DFT results

HSE06 + SOC gives CB electrons in LaGaTiO5 (space group C2/c) a (PF/τ)_max (300 K) of 19 ×10¹⁰ W/(m K² s), a (PF/τ)_max (600 K) of 42 ×10¹⁰ W/(m K² s) and a (PF/τ)_max (900 K) of 56 ×10¹⁰ W/(m K² s).
DFT (r2SCAN) gives La2NTeF (space group I-4m2) (at 600 K) a cutoff frequency for 50% of the phonon heat transport in 100 nm grains of 64 cm⁻¹ and a cutoff frequency for 90% of the phonon heat transport in 100 nm grains of 329 cm⁻¹.
hybrid DFT (HSE06) gives copper(I) thiocyanate (CuSCN) (space group P63mc) an ε_inf of 4.03, a refractive index of 2.01, a birefringence δ of 0.469, a sub-bandgap reflectance of 0.112 and a clamped-ion polarisability of 8.13 Å³ per formula unit.
r²SCAN + SOC predicts that p-type carriers in MgHg3Se4 (space group I-42m) (remark: The undoped crystal's own electrons and holes change the coefficient by 10 μV/K or more up to 10¹⁹ per cm³ at 600 K and up to 10²⁰ at 900 K, and the second set's often at heavier doping and lower temperature too. Those values, of which some even have their sign reversed, hang on the gap, and on giving electrons and holes the same relaxation time. r2SCAN usually makes a gap too narrow. HSE06 gives these bands a gap of 0.69 eV) has a S at carrier concentration 1e+18 cm⁻³ and T = 600 K of -98 μV/K, a S at carrier concentration 1e+19 cm⁻³ and T = 600 K of 358 μV/K, a S at carrier concentration 1e+20 cm⁻³ and T = 600 K of 238 μV/K and a S at carrier concentration 1e+21 cm⁻³ and T = 600 K of 105 μV/K.
DFT (r2SCAN) predicts that Rb2Pd3S4 (space group Fddd) (at 300 kelvin) has a κL of 2.0 W/mK, an isotope-pure lattice thermal conductivity (LTC) of 2.0 W/mK, a lattice contribution to the thermal conductivity with 100 nm grains of 1.8 W/mK, a lattice contribution to the thermal diffusivity of 1.3 mm²/s, an isochoric heat capacity Cv of 1.54 MJ/(m³ K) and an anharmonic linewidth/frequency (heat-capacity-weighted, %) of 1.8.
r²SCAN+rVV10 predicts that Bi2Hg3S2Cl8 (space group C2/m) has an E_form of -0.9 eV per atom.
HSE06 + SOC predicts that CB electrons in Ruddlesden–Popper Ba3Sn2O7 has a S at carrier concentration 1e+18 cm⁻³ and T = 900 K of -518 μV/K, a S at carrier concentration 1e+19 cm⁻³ and T = 900 K of -322 μV/K and a S at carrier concentration 1e+20 cm⁻³ and T = 900 K of -145 μV/K.
DFT (r2SCAN) predicts that NiPt3Si4 (space group P21/m) has a percent change in lattice parameter a per 1% change in volume of 0.32, a relative change in lattice constant b (%) for a volume expansion of 1% of 0.35 and a percent change in lattice parameter c per 1% change in volume of 0.33.
r²SCAN + SOC predicts that CB electrons in AgGa5Se4S4 (space group P-42m) (remark: The undoped crystal's own electrons and holes change the coefficient by 10 μV/K or more up to 10¹⁸ per cm³ at 900 K, and the second set's often at heavier doping and lower temperature too. Those values hang on the gap, and on giving electrons and holes the same relaxation time. r2SCAN usually makes a gap too narrow. HSE06 gives these bands a gap of 1.49 eV) has a S at carrier concentration 1e+18 cm⁻³ and T = 900 K of -458 μV/K, a S at carrier concentration 1e+19 cm⁻³ and T = 900 K of -292 μV/K and a S at carrier concentration 1e+20 cm⁻³ and T = 900 K of -158 μV/K.
DFT (r2SCAN) predicts that kilchoanite (tricalcium disilicate) has a largest linear electro-optic coefficient of 0.70 pm/V, a largest EO figure of merit n³r of 3.29 pm/V and a maximum n³r/ε with ε along the applied field of 0.41 pm/V.
r²SCAN + SOC predicts that holes in CuNbN2 (space group R-3m) (remark: The undoped crystal's own electrons and holes change the coefficient by 10 μV/K or more up to 10¹⁸ per cm³ at 600 K and up to 10¹⁹ at 900 K, and the second set's often at heavier doping and lower temperature too. Those values hang on the gap, and on giving electrons and holes the same relaxation time. r2SCAN usually makes a gap too narrow. HSE06 gives these bands a gap of 1.12 eV) has a S at carrier concentration 1e+18 cm⁻³ and T = 600 K of 274 μV/K, a S at carrier concentration 1e+19 cm⁻³ and T = 600 K of 304 μV/K, a S at carrier concentration 1e+20 cm⁻³ and T = 600 K of 167 μV/K and a S at carrier concentration 1e+21 cm⁻³ and T = 600 K of 128 μV/K.
DFT (r2SCAN) predicts that K2ZrO3 (space group Pnma) has a computed energy gap of 4.4 eV.